DFT results

Formula; Symmetry; Case; expt.; Theory; Remark; Result
Sn2S2SeTe; P3m1; neutral Sn vacancy (next to 3 S and 3 Se), 24-atom cell; -; r²SCAN+D3(BJ); -; "average outward breathing displacement of the defect's nearest neighbours -0.031 angstrom; max. displacement of host atoms 1.720 angstrom"
MoSe2; -; Nb substituting for Mo in a sheet, 8.33% Nb; -; WC; doubtful: the k-mesh, or the interpolation on it, may be too coarse; workfunction 5.38 eV
In; Im-3m; (110) surface, 15.7 Å film; In (phase not stated): mean surface energy 0.674 J/m² (high temperature, printed temperature unit doubtful); GGA-PBE; doubtful: it includes the strain energy of another functional's geometry; surface energy γ 0.25 J/m2
L12 Au3Li; -; -; -; GGA-PBEsol; doubtful; electronic density of states near the Fermi level (within about 0.2 eV) 0.248 states/eV per atom
cubic nickel diphosphide (001) surface; -; t_film = 10.8 Å; -; GGA-PBEsol; -; "average nearest-neighbor distance 2.168 angstrom; z_max − z_min of the slab's atomic positions 8.706 angstrom; minimum interatomic distance 2.121 angstrom"
orthorhombic bismuth selenide (001) surface; Pnma, no. 62; t_film = 17.1 Å; bulk Bi2Se3 (phase not stated): band gap 0.3 eV (direct); HSE06@PBE; -; calculated bandgap energy 1.54 eV
TiCo2Al (110) surface; P4/mmm, no. 123; t_film = 6.2 Å; -; vdW-DF-cx; -; electronic density of states near the Fermi level (within about 0.2 eV) 0.578 states/eV per atom
GeSiO4; P-421m; -; -; SevenNet-l3i5 (machine-learned potential); -; volume 8.8 Å^3/atom